According to G0W0+BSE, α-cristobalite silica (-0.5% (001) biaxial strain) has a binding energy of the lowest direct exciton of 1.290 eV and a refractive index at 589 nm with excitons of 1.478. In the lab, unstrained SiO2 (low (α) cristobalite, P41212) shows a refractive index of 1.48 (at 589 nm, mean index). In the lab, unstrained SiO2 (α-quartz, P3121) shows an exciton binding energy of 0.6 eV (single crystal, approximate, absorption edge minus first exciton peak). At the HSE06+BSE level, monoclinic zirconium dioxide (space group P2_1/c) shows a binding energy of the lowest direct exciton of 0.572 eV, an energy of the lowest bright exciton of 4.681 eV and a refractive index at 589 nm with excitons of 2.236. Experiment gives it a refractive index of 2.17 (baddeleyite, at 589 nm).